First-principles data

Task: estimate the DD-r²SCAN result for a Co atom occupying an In lattice site in bixbyite In2O3 in #206 (on the In site with 6 O neighbours at a mean 2.18 Å, net spin 1 μB at charge +1 and 2 μB at charge 0, in a metastable form at charge 0) (remark: a lower electronic state was found; from an extrapolated curve; such barriers missed their lab check, and real ones can be far lower).
Answer: classical electron capture barrier at charge +1 from the configuration coordinate diagram 0.28 eV

Task: estimate the r²SCAN result for Co on Ga's site in beta-Ga2O3 in C2/m (on the Ga site with 6 O neighbours at a mean 2.00 Å, net spin 2 μB at charge 0 and 3 μB at charge -1, in a metastable form at charge 0) (remark: a lower electronic state was found; such barriers missed their lab check, and real ones can be far lower).
Answer: classical electron capture barrier at charge 0 from the configuration coordinate diagram 0.01 eV and Marcus barrier height for electron trapping at the defect with charge 0 0.01 eV

Task: estimate the DD-r²SCAN result for a Ga vacancy complexed with a Ca atom occupying a Ga lattice site in wurtzite GaN in #186 (net spin 2 μB at charge +2 and 1 μB at charge +1) (remark: the same atoms are lower as another defect; the carrier changes its orbital on the way; from an extrapolated curve; such barriers missed their lab check, and real ones can be far lower).
Answer: classical electron capture barrier at charge +2 from the configuration coordinate diagram 1.91 eV

Task: estimate the HISS result for an O vacancy complexed with a N atom occupying an O lattice site in monoclinic HfO2 in #14 (on the O site with 3 Hf neighbours at a mean 2.08 Å and the O site with 3 Hf neighbours at a mean 2.08 Å, net spin 0 μB at charge +3 and 1 μB at charge +2, in a metastable form at charge +2) (remark: one charge is never the lowest (negative U); the host also self-traps holes; such barriers missed their lab check, and real ones can be far lower).
Answer: hole capture barrier Eb (classical, CCD, initial charge state q = +2) 2.01 eV and Marcus barrier for hole capture in charge state +2 1.74 eV

Task: estimate the r²SCAN result for a Ni interstitial defect complexed with Ga at a substitutional site in diamond cubic Si (net spin 1 μB at charge 0 and 0 μB at charge -1) (remark: such barriers missed their lab check, and real ones can be far lower).
Answer: classical electron capture barrier at charge 0 from the configuration coordinate diagram 0.46 eV, Marcus barrier height for electron trapping at the defect with charge 0 0.34 eV and Marcus barrier for hole capture in charge state -1 0.26 eV

Task: estimate the DD-r²SCAN result for a N interstitial defect in 3C-SiC (net spin 0 μB at charge +1 and 1 μB at charge 0) (remark: the spin is unsure; a lower electronic state was found; such barriers missed their lab check, and real ones can be far lower).
Answer: classical electron capture barrier at charge +1 from the configuration coordinate diagram 0.48 eV, Marcus barrier height for electron trapping at the defect with charge +1 0.55 eV, hole capture barrier Eb (classical, CCD, initial charge state q = 0) 0.40 eV and Marcus barrier for hole capture in charge state 0 0.26 eV